At the DFT (PBEsol) level, ordered Na0.5Li0.5NbO3 (R3) (+1.2% (0001) biaxial strain) (remark: doubtful) shows a CBM effective mass of 1.37 mₑ.